gaseous MoCl4(OEt), name: tetrachloro(ethoxo)molybdenum by binary-encounter-Bethe (BEB) theory on G0W0 levels//ωB97X-D3(BJ) (remark: not checked against measurements) -> electron collisional ionisation rate coefficient in a Maxwellian plasma with kT_e = 2 eV 5.6e-16 m³/s, electron collisional ionisation rate coefficient in a Maxwellian plasma with kT_e = 3 eV 5.1e-15 m³/s, electron collisional ionisation rate coefficient in a Maxwellian plasma with kT_e = 5 eV 3.5e-14 m³/s, electron collisional ionisation rate coefficient in a Maxwellian plasma with kT_e = 10 eV 1.8e-13 m³/s
gaseous BH3(AsH3), name: (arsine)trihydridoboron by binary-encounter-Bethe (BEB) theory on G0W0 levels//ωB97X-D3(BJ) (remark: not checked against measurements) -> electron collisional ionisation rate coefficient in a Maxwellian plasma with kT_e = 2 eV 2e-16 m³/s, electron collisional ionisation rate coefficient in a Maxwellian plasma with kT_e = 3 eV 1.9e-15 m³/s, electron collisional ionisation rate coefficient in a Maxwellian plasma with kT_e = 5 eV 1.3e-14 m³/s, electron collisional ionisation rate coefficient in a Maxwellian plasma with kT_e = 10 eV 6.7e-14 m³/s